NaLiAu2F8 (C2/m), +3.6% biaxial strain in the (001) plane by SevenNet-0 (machine-learned potential) -> strain energy 7.483 meV per atom, average in-plane stress (tensile positive) 2.024 GPa
3R-AgInO2, -2.4% uniaxial strain along [1-100] by PET-OMat-S (machine-learned potential) -> strain energy 3.418 meV per atom, uniaxial stress (+ tensile, − compressive) -2.938 GPa